DFT results

an isolated pair of neutral Li and Tc atoms, lowest electronic state found, relative to the separate atoms
functional: scalar-relativistic r²SCAN
remark: not checked against measurements
interaction potential at an internuclear distance of 0.35 Å: 798.0 eV
interaction potential at an internuclear distance of 0.4 Å: 565.4 eV
interaction potential at an internuclear distance of 0.45 Å: 407.4 eV
interaction potential at an internuclear distance of 0.5 Å: 299.1 eV